{"formula": "2H-AlCuO₂", "case": "self-localized electron", "xc": "DFT (r2SCAN)", "remark": "no self-trapped carrier was found", "trapping energy [eV]": 0.00}